Crystal, System, Functional, Remark, Result
amorphous InGaZnO₄ (a-InGaZnO₄), "Zn atom (neighbours O at 1.96, 2.01 and 2.10 Å; nearest metal Ga at 2.71 Å; 1.61 Å from the defect) at an O vacancy (charge +1; the missing O was bonded to 1 In, 1 Ga and 2 Zn; nearest metals Zn at 1.6 Å, Ga at 1.9 Å, Zn at 2.3 Å, In at 3.0 Å and Ga at 3.2 Å)", LAK on r²SCAN geometries, a learned potential made the glass; the structure isn't a minimum in HSE06; this form is never the stable one in HSE06, atomic s spin population ρs in the PAW sphere 0.060 electrons; p-orbital spin population in the atom's PAW sphere 0.047 electrons; d spin density integrated over the atom's PAW sphere 0.006 electrons
"amorphous mixed oxide of indium, gallium and zinc in the atomic proportions 1:2:1", "Ga atom (neighbours O at 1.82, 1.83 and 1.90 Å; H at 2.20 Å; nearest metal Zn at 2.74 Å; 1.72 Å from the defect) with the most spin in its sphere at an O vacancy holding one H (charge 0; as H on metal; the missing O was bonded to 1 In, 2 Ga and 1 Zn; nearest metals Ga at 1.7 Å, In at 1.8 Å, Ga at 2.1 Å, Zn at 2.6 Å and Zn at 3.6 Å)", DFT-r2SCAN, a learned potential made the glass; this form is never the stable one in HSE06, atomic s spin population ρs in the PAW sphere 0.068 electrons; p-orbital spin population in the atom's PAW sphere 0.093 electrons; d spin density integrated over the atom's PAW sphere 0.013 electrons
a-InZnO (In:Zn = 1:3), "Zn atom (neighbours O at 1.98, 2.04, 2.09 and 2.35 Å; nearest metal Zn at 2.76 Å; 1.94 Å from the defect) at an O vacancy (charge +1; the missing O was bonded to 1 In and 3 Zn; nearest metals Zn at 1.9 Å, Zn at 1.9 Å, Zn at 2.5 Å, In at 2.6 Å and In at 3.3 Å)", DFT-r2SCAN, a learned potential made the glass; it may ionize in a larger cell; this form is never the stable one in HSE06, atomic s spin population ρs in the PAW sphere 0.042 electrons; p-orbital spin population in the atom's PAW sphere 0.029 electrons; d spin density integrated over the atom's PAW sphere 0.002 electrons
amorphous In-Ga-Zn oxide (In:Ga:Zn = 1:3:2), "H atom (nearest O at 0.990 and 2.41 Å; its O has Ga at 1.96 Å (which has 5 O), In at 2.18 Å (6 O), Zn at 2.29 Å (5 O)) at an O vacancy holding two H (charge +1; as one H on metal and a hydroxyl; the missing O was bonded to 2 Ga and 2 Zn; nearest metals Zn at 1.7 Å, Ga at 1.9 Å, Ga at 2.3 Å, Zn at 2.5 Å and Ga at 3.4 Å)", DFT-r2SCAN, a learned potential made the glass; it may ionize in a larger cell; this form is never the stable one in HSE06, atomic s spin population ρs in the PAW sphere -0.003 electrons
"amorphous mixed oxide of indium, gallium and zinc in the atomic proportions 2:1:1", "O atom (neighbours Ga at 1.97 Å (which has 5 O), Zn at 1.97 Å (4 O), In at 2.07 Å (4 O), In at 2.56 Å (4 O); 2.75 Å from the defect) at an O vacancy (charge +1; the missing O was bonded to 3 In and 1 Zn; nearest metals Zn at 1.9 Å, In at 2.0 Å, In at 2.4 Å, In at 2.7 Å and Zn at 3.5 Å)", DFT-r2SCAN, a learned potential made the glass; this form is never the stable one in HSE06, atomic s spin population ρs in the PAW sphere 0.005 electrons; p-orbital spin population in the atom's PAW sphere 0.067 electrons
"amorphous mixed oxide of indium, gallium and zinc in the atomic proportions 3:2:1", "In atom (neighbours O at 2.08, 2.12, 2.13 and 2.22 Å; nearest metal Ga at 2.95 Å; 5.17 Å from the defect) at an O vacancy (charge +1; the missing O was bonded to 1 In, 1 Ga and 1 Zn; nearest metals Zn at 2.1 Å, In at 2.4 Å, Ga at 2.4 Å, Ga at 2.6 Å and Zn at 3.2 Å)", HSE06 on r²SCAN geometries, a learned potential made the glass; this form is never the stable one in HSE06, atomic s spin population ρs in the PAW sphere 0.048 electrons; p-orbital spin population in the atom's PAW sphere 0.048 electrons; d spin density integrated over the atom's PAW sphere 0.016 electrons
"amorphous mixed oxide of indium, gallium and zinc in the atomic proportions 2:3:1", "In atom (neighbours O at 2.09, 2.11, 2.13, 2.21 and 2.32 Å; nearest metal In at 2.99 Å; 1.93 Å from the defect) at an O vacancy holding one H (charge 0; as H on metal; the missing O was bonded to 2 In, 1 Ga and 1 Zn; nearest metals In at 1.9 Å, In at 2.0 Å, In at 2.6 Å, In at 2.8 Å and Ga at 3.4 Å)", HSE06 on r²SCAN geometries, a learned potential made the glass; this form is never the stable one in HSE06, atomic s spin population ρs in the PAW sphere 0.031 electrons; p-orbital spin population in the atom's PAW sphere 0.036 electrons; d spin density integrated over the atom's PAW sphere 0.011 electrons
"amorphous mixed oxide of indium, gallium and zinc in the atomic proportions 4:2:3", "O atom (neighbours In at 2.07 Å (which has 4 O), In at 2.08 Å (5 O), In at 2.10 Å (6 O); 3.32 Å from the defect) at an O vacancy (charge +1; the missing O was bonded to 3 In; nearest metals In at 2.1 Å, In at 2.1 Å, In at 2.5 Å, Zn at 2.9 Å and In at 3.3 Å)", HSE06 on r²SCAN geometries, a learned potential made the glass; it may ionize in a larger cell; this form is never the stable one in HSE06, atomic s spin population ρs in the PAW sphere 0.008 electrons; p-orbital spin population in the atom's PAW sphere 0.049 electrons
"amorphous mixed oxide of indium, gallium and zinc in the atomic proportions 3:1:1", "In atom (neighbours O at 2.06, 2.10, 2.11, 2.12 and 2.24 Å; nearest metal In at 3.19 Å; 2.28 Å from the defect) at an O vacancy (charge +1; the missing O was bonded to 4 In; nearest metals In at 2.2 Å, In at 2.2 Å, In at 2.3 Å, In at 2.3 Å and Ga at 3.8 Å)", HSE06 on r²SCAN geometries, a learned potential made the glass; it may ionize in a larger cell; this form is never the stable one in HSE06, atomic s spin population ρs in the PAW sphere 0.003 electrons; p-orbital spin population in the atom's PAW sphere 0.001 electrons; d spin density integrated over the atom's PAW sphere 0.002 electrons
a-InGaO (In:Ga = 1:2), "O atom (neighbours Ga at 1.92 Å (which has 5 O), In at 2.12 Å (6 O), In at 2.12 Å (4 O); 4.43 Å from the defect) at an O vacancy holding one H (charge 0; as H on metal; the missing O was bonded to 1 In and 2 Ga; nearest metals Ga at 1.6 Å, Ga at 1.7 Å, In at 2.9 Å, Ga at 3.1 Å and Ga at 3.2 Å)", HSE06 on r²SCAN geometries, a learned potential made the glass; this form is never the stable one in HSE06, atomic s spin population ρs in the PAW sphere 0.006 electrons; p-orbital spin population in the atom's PAW sphere 0.055 electrons
amorphous Ga₂O₃ (a-Ga₂O₃), "O atom (neighbours Ga at 1.86 Å (which has 5 O), Ga at 1.90 Å (4 O), Ga at 1.95 Å (4 O); 2.54 Å from the defect) at interstitial H (charge 0; as H on metal; nearest metals Ga at 1.8 Å, Ga at 2.3 Å, Ga at 2.7 Å, Ga at 3.0 Å and Ga at 3.0 Å)", LAK on r²SCAN geometries, a learned potential made the glass; this form is never the stable one in HSE06, atomic s spin population ρs in the PAW sphere 0.005 electrons; p-orbital spin population in the atom's PAW sphere 0.042 electrons
a-GaZnO (Ga:Zn = 2:1), "O atom (neighbours Ga at 1.84 Å (which has 3 O), Zn at 1.92 Å (4 O), Ga at 2.18 Å (5 O); 2.02 Å from the defect) at an O vacancy holding one H (charge 0; as H on metal; the missing O was bonded to 2 Ga and 1 Zn; nearest metals Zn at 1.8 Å, Ga at 1.8 Å, Ga at 2.4 Å, Ga at 3.0 Å and Ga at 3.3 Å)", DFT-r2SCAN, a learned potential made the glass; this form is never the stable one in HSE06, atomic s spin population ρs in the PAW sphere 0.008 electrons; p-orbital spin population in the atom's PAW sphere 0.116 electrons
"amorphous mixed oxide of indium, gallium and zinc in the atomic proportions 3:1:2", "In atom (neighbours O at 2.02, 2.15, 2.23 and 2.45 Å; nearest metal In at 3.21 Å; 1.73 Å from the defect) with the most spin in its sphere at an O vacancy (charge +1; the missing O was bonded to 2 In, 1 Ga and 1 Zn; nearest metals In at 1.7 Å, In at 1.9 Å, Ga at 2.2 Å, Zn at 3.0 Å and Ga at 3.4 Å)", DFT-r2SCAN, a learned potential made the glass; it may ionize in a larger cell; this form is never the stable one in HSE06, atomic s spin population ρs in the PAW sphere 0.099 electrons; p-orbital spin population in the atom's PAW sphere 0.064 electrons; d spin density integrated over the atom's PAW sphere 0.007 electrons
amorphous In-Ga-Zn oxide (In:Ga:Zn = 1:1:4), "Zn atom (neighbours O at 1.88, 1.97, 2.03 and 2.17 Å; H at 1.83 Å; nearest metal Zn at 2.84 Å; 1.83 Å from the defect) at interstitial H (charge 0; as H on metal; nearest metals Zn at 1.8 Å, Zn at 2.1 Å, Ga at 2.4 Å, Zn at 2.4 Å and Zn at 2.9 Å)", DFT-r2SCAN, a learned potential made the glass; this form is never the stable one in HSE06, atomic s spin population ρs in the PAW sphere -0.008 electrons; p-orbital spin population in the atom's PAW sphere 0.002 electrons; d spin density integrated over the atom's PAW sphere 0.061 electrons